{"formula": "cubic Ti4C3N", "sg": "Pm-3m", "xc": "BEEF-vdW", "lowest optical phonon at the zone centre (negative if imaginary) [cm⁻¹]": 281.5}
{"formula": "trigonal Hg2Zn", "sg": "P-3m1", "xc": "HSE", "remark": "doubtful", "mean Fermi velocity [10⁵ m/s]": 12.81}
{"formula": "orthorhombic TiTaNi", "sg": "Fmmm", "xc": "WC", "calculated band gap [eV]": 0.0}
{"formula": "tetragonal Hf2PtPd", "sg": "P4/mmm", "xc": "PET-MAD-S 1.6 (machine-learned potential)", "remark": "doubtful: it relaxed to a cell whose proportions differ from the given one's by over 8%", "volume [Å³ per atom]": 18}
{"formula": "orthorhombic WMoIrNi", "sg": "Pmmm", "xc": "GGA-PBEsol", "density of states within about 0.2 eV of the Fermi level [states/eV per atom]": 0.678, "mean Fermi velocity [10⁵ m/s]": 4.185, "shear modulus (Hill average) [GPa]": 149.3, "Young's modulus (Hill average) [GPa]": 386.1, "Poisson's ratio (Hill average)": 0.293, "longitudinal speed of sound in a polycrystal [km/s]": 5.649}
{"formula": "orthorhombic WOF3", "sg": "Cmcm", "xc": "r²SCAN+rVV10", "lowest optical phonon at the zone centre (negative if imaginary) [cm⁻¹]": 88.60}
{"formula": "tetragonal Cd3Be2SeTe4", "sg": "I-4m2", "xc": "GGA-PBEsol", "hole mass (harmonic mean over directions) [m_e]": 0.215, "shear modulus (Hill average) [GPa]": 19.56, "Young's modulus (Hill average) [GPa]": 51.89, "elastic constant C11 [GPa]": 78.49, "elastic constant C12 [GPa]": 27.26}
{"formula": "tetragonal BiSeO", "sg": "I4/mmm", "xc": "HSE", "formation energy [eV per atom]": -0.7}
{"formula": "monoclinic AuCdI3", "sg": "C2/m", "xc": "HSE06+D3(BJ)", "electron effective mass [electron masses]": 0.20}
{"formula": "rhombohedral In6AlSb7", "sg": "R3m", "xc": "r²SCAN", "formation energy [eV per atom]": -0.2}
{"formula": "W3TiV2C6", "sg": "P3m1", "xc": "PET-OMAD-S (machine-learned potential)", "elastic constant C44 [GPa]": 183.4, "Poisson's ratio (Hill average)": 0.297, "longitudinal speed of sound in a polycrystal [km/s]": 6.783, "transverse speed of sound in a polycrystal [km/s]": 3.647, "elastic Debye temperature [K]": 568.4}
{"formula": "orthorhombic TaWPd6", "sg": "Cmmm", "xc": "GGA-PBEsol", "bulk modulus [GPa]": 251}
{"formula": "Mn2FeGa", "sg": "F-43m", "xc": "HSE", "remark": "doubtful", "formation energy [eV per atom]": 0.1}
{"formula": "monoclinic InGa3NAs3", "sg": "Pm", "xc": "HSE", "calculated band gap [eV]": 0.0}
{"formula": "CaTe3", "sg": "Aea2", "xc": "GGA-PBEsol", "remark": "without LO-TO splitting", "highest zone-center phonon [cm⁻¹]": 170}
{"formula": "C11b Cr2Al", "case": "(110) plane strained biaxially by -1.6%", "xc": "HSE", "density of states within about 0.2 eV of the Fermi level [states/eV per atom]": 0.469, "mean Fermi velocity [10⁵ m/s]": 4.877, "energy relative to the unstrained cell [meV/atom]": 9.035, "mean in-plane stress, positive in tension [GPa]": -7.249}
{"formula": "tetragonal ordered Cd0.75Zn0.25S", "sg": "P-4m2", "xc": "PET-MAD-S 1.6 (machine-learned potential)", "mean lattice thermal conductivity at 300 K [W/(m K)]": 8.139, "lattice thermal conductivity across the c axis at 300 K [W/(m K)]": 8.620, "lattice thermal conductivity along the c axis at 300 K [W/(m K)]": 7.177, "mean lattice thermal conductivity at 300 K with a single isotope of each element [W/(m K)]": 8.442}
{"formula": "rhombohedral SrCu4P2", "sg": "R-3m", "xc": "HSE", "density of states within about 0.2 eV of the Fermi level [states/eV per atom]": 0.106, "shear modulus (Hill average) [GPa]": 39.11, "Young's modulus (Hill average) [GPa]": 102.4, "elastic constant C11 [GPa]": 178.2, "elastic constant C12 [GPa]": 67.85, "elastic constant C13 [GPa]": 41.45}
{"formula": "zincblende MgSe", "case": "(111) plane strained biaxially by -1.2%", "xc": "PET-OMAD-S (machine-learned potential)", "energy relative to the unstrained cell [meV/atom]": 1.610, "mean in-plane stress, positive in tension [GPa]": -0.836}
{"formula": "monoclinic ordered Sn0.4Ge0.6S0.4Te0.6", "sg": "Cm", "case": "-1% [100] uniaxial strain", "xc": "r²SCAN", "calculated band gap [eV]": 0.6}
{"formula": "orthorhombic ordered Hf0.25Zr0.5Ti0.25N", "sg": "Pmmm", "xc": "GGA-PBEsol", "elastic Debye temperature [K]": 651.5}
{"formula": "tetragonal Pt2Si", "sg": "I4/mmm", "case": "shear strain of +5.4% between the [110] and [001] directions", "xc": "MACE-MPA-0 (machine-learned potential)", "remark": "doubtful", "energy relative to the unstrained cell [meV/atom]": 7.353, "shear stress [GPa]": 2.778}
{"formula": "trigonal BeZnTe2", "sg": "P3m1", "xc": "optPBE-vdW", "hole mass (harmonic mean over directions) [m_e]": 0.302, "shear modulus (Hill average) [GPa]": 27.57, "Young's modulus (Hill average) [GPa]": 69.36, "elastic constant C11 [GPa]": 85.29, "elastic constant C12 [GPa]": 31.78}
{"formula": "orthorhombic Ru2CuNi", "sg": "Pmm2", "case": "same cell size and shape as Ru2PtNi", "xc": "DFT-LDA", "density of states within about 0.2 eV of the Fermi level [states/eV per atom]": 1.023, "mean Fermi velocity [10⁵ m/s]": 3.205}
{"formula": "trigonal HfV2C2N", "sg": "P3m1", "case": "same cell size and shape as HfTi2C2N", "xc": "GGA-PBEsol", "density of states within about 0.2 eV of the Fermi level [states/eV per atom]": 0.423, "Drude plasma energy (mean over directions) [eV]": 3.470, "Drude plasma energy (in the basal plane) [eV]": 4.005, "Drude plasma energy (along c) [eV]": 2.009, "resistivity times mean free path, ρλ (mean over directions) [10⁻¹⁶ Ω m²]": 14.78, "resistivity times mean free path, ρλ (in the basal plane) [10⁻¹⁶ Ω m²]": 11.21}
{"formula": "orthorhombic CoPdAgIn", "sg": "Pmmm", "case": "shear strain of +4.5% between the [001] and [010] directions", "xc": "GGA-PBEsol", "remark": "doubtful: it relaxed to a cell whose proportions differ from the given one's by over 8%", "density of states within about 0.2 eV of the Fermi level [states/eV per atom]": 0.959, "mean Fermi velocity [10⁵ m/s]": 1.979, "spin polarisation near the Fermi level [%]": -72.40, "largest spin moment on one atom [μB]": 1.214, "energy relative to the unstrained cell [meV/atom]": 5.386, "shear stress [GPa]": 2.480}
{"formula": "tetragonal TiSiC2", "sg": "P-4m2", "case": "+1% [001] uniaxial strain", "xc": "MACE-MPA-0 (machine-learned potential)", "volume [Å³ per atom]": 12}
{"formula": "rhombohedral BaIrH6", "sg": "R-3m", "xc": "HSE", "density of states within about 0.2 eV of the Fermi level [states/eV per atom]": 0.341, "spin polarisation near the Fermi level [%]": -99.96, "largest spin moment on one atom [μB]": 0.558}
{"formula": "tetragonal BaAlGeF", "sg": "P4/nmm", "xc": "HSE03", "lowest optical phonon at the zone centre (negative if imaginary) [cm⁻¹]": 63.77}
{"formula": "orthorhombic Cd3PbTe4", "sg": "Pmm2", "xc": "DFT-LDA", "volume [Å³ per atom]": 35}
{"formula": "monoclinic ordered In0.5Ga0.5As0.5Sb0.5", "sg": "P21/m", "xc": "HSE", "remark": "without LO-TO splitting", "highest zone-center phonon [cm⁻¹]": 220}
{"formula": "tetragonal Cu3SbTe4", "sg": "I-42m", "xc": "AM05", "formation energy [eV per atom]": 0.1}